First-principles data

[r2SCAN] Y4In2O [I4/mmm]: first-step mass gain due to Al uptake = 1.6 %
[r2SCAN] Y2CuAl3 [Cm]: first-step mass gain due to Al uptake = 10.0 %
[r2SCAN] EuTi2Sb2O [P4/mmm]: first-step mass gain due to Al uptake = 1.6 %
[r2SCAN] Ti4GeN3 [P63/mmc]: first-step mass gain due to Al uptake = 3.5 %